Computed values

- trigonal CoFeNi in No. 156: PBEsol V/N 10.7 Å^3/atom
- orthorhombic Mn3CuAu2Sn2 in No. 38, under uniaxial strain of -1% in the [100] direction: PBE V/N 16.9 Å^3/atom
- rhombohedral TiMo2Ni9 in No. 160, under uniaxial strain of -1% in the [0001] direction: PBEsol V/N 11.4 Å^3/atom
- MgScGaO4 in R3m, -1.5% biaxial strain in the (0001) plane: PBEsol V/N 11.1 Å^3/atom